DFT results

Crystal; Space group; Case; Method; out-of-plane strain normal to (001) [%]
Ruddlesden-Popper SnSr₂O₄; I4/mmm; +1% biaxial strain parallel to (001); GGA-PBEsol; -0.626